DFT results

[BLYP] YSe2 in P42/mnm: formation enthalpy = -1.4 eV per atom
[rSCAN] BaFeGeO6 in P312 (remark: doubtful: it includes the strain energy of another functional's geometry): formation enthalpy = -1.8 eV per atom
[r2SCAN meta-GGA] In3Ga3PSb5 in Pmm2: formation enthalpy = 0.0 eV per atom
[DFT-LDA] GaIn5P3Sb3 in Pmm2 (remark: doubtful: it includes the strain energy of another functional's geometry): formation enthalpy = -0.1 eV per atom
[r2SCAN+SOC] ScPd2Sb in Immm: formation enthalpy = -0.9 eV per atom
[SG4] La2AgHg in Fm-3m: formation enthalpy = -0.4 eV per atom
[r2SCAN+rVV10] PdSeBr in C2/m: formation enthalpy = -0.5 eV per atom
[BEEF-vdW] Co5Cu2Al7 in Cmmm (remark: doubtful: it includes the strain energy of another functional's geometry): formation enthalpy = -0.5 eV per atom
[PET-OMat-S (machine-learned potential)] MgRhSi2 in P21/m: formation enthalpy = -0.5 eV per atom
[BEEF-vdW] K2PbI4 in Imma: formation enthalpy = -1.3 eV per atom
[r2SCAN meta-GGA] LaAlSi2 in P-3m1: formation enthalpy = -0.6 eV per atom
[r2SCAN meta-GGA] FeCo3Ni3 in R3m: formation enthalpy = 0.0 eV per atom
[vdW-DF2] SnMo2S5Te in P3m1: formation enthalpy = -0.4 eV per atom
[DFT-LDA] NbMo2Se4Te2 in P3m1 (remark: doubtful: it includes the strain energy of another functional's geometry): formation enthalpy = -0.6 eV per atom
[PET-OMat-S (machine-learned potential)] TiMoS2Te2 in P3m1 (remark: doubtful: it includes the strain energy of another functional's geometry): formation enthalpy = -0.7 eV per atom
[DFT-LDA] AgSn in P63/mmc: formation enthalpy = 0.0 eV per atom